DFT results

H₂O₂ precursor or reactant on a fluorinated monoclinic HfO₂(1̄11) surface with 18.3 fluorine atoms per nm², adsorbed without dissociation, 0.76/nm² by r2SCAN+rVV10 (remark: the surface is metastable, as it has a lower form; a bond of the surface opens) => deformation energy of the substrate 0.49 eV, adsorbate deformation energy 0.04 eV, interaction term of the adsorption energy, with adsorbate and surface in their deformed geometries -1.65 eV, ΔEc,nl on adsorption (nonlocal dispersion term) -0.22 eV, change in zero-point energy upon adsorption 0.08 eV, largest harmonic wavenumber of the adsorbed species 3719 cm-1